Simulation summary

## indium manganite (MnInO3) (Cc, #9)
r²SCAN results
net magnetic moment μ: 0.8 μB/atom

## Fe5ZrO8 (R3m, #160)
r²SCAN results
ρ: 5.34 g/cm³
decomposition energy ΔE_d (compound minus competing phases): 100 meV atom⁻¹
cohesive energy: 5.63 eV/atom

## Er8Mn7O24 (P-1, #2)
r2SCAN+U results
ρ: 8.16 g/cm³
decomposition energy ΔE_d (compound minus competing phases): 30 meV atom⁻¹

## Li6SbH2I (Fm-3m)
r2SCAN+rVV10 results
ρ: 3.24 g/cm³
decomposition energy ΔE_d (compound minus competing phases): 60 meV atom⁻¹
cohesive energy: 2.56 eV/atom

## K3V2O6 (I4/mmm, #139)
r2SCAN+U results
bulk modulus B_0: 78 GPa

## Ba3RhAs3 (P-1, #2), no spin
r²SCAN results
ρ: 6.03 g/cm³
cohesive energy: 3.92 eV/atom
total DOS at the Fermi energy: 0.296 per eV per atom

## La3MoO6 (P63/mcm, #193)
r²SCAN results
ρ: 5.42 g/cm³
decomposition energy ΔE_d (compound minus competing phases): 258 meV atom⁻¹
cohesive energy: 6.48 eV/atom

## Ni4BiAs3 (Cmcm)
r²SCAN results
formation energy per atom: -0.2 eV/atom

## Ba3Mo2As4 (Pnma, #62)
r²SCAN results
average volume per atom: 29 Å³ per atom

## CuMoS2 (P21/c)
r2SCAN+rVV10 results
average volume per atom: 16 Å³ per atom

## magnesium telluride (MgTe) (Pm-3n, #223), (221) face
r2SCAN+rVV10 results
surface energy γ: 0.3 J/m²

## Au2GeMoO6 (C2221, #20)
r²SCAN results
formation energy per atom: -1.3 eV/atom